Calculated properties

According to LDA, InSbSSe2 (P3m1) (+1% uniaxial strain along [11-20], other dimensions held) has a theoretical smallest direct gap of 0.275 eV.
At the HSE06 level, tetragonal In₂Al₂NAs₃ (P-4m2) shows a theoretical smallest direct gap of 0.496 eV.